| Compound | Symmetry | Method | Bulk modulus [GPa] |
|---|---|---|---|
| MgIr2Ga | P4/mmm | PET-OMat-S (machine-learned potential) | 187 |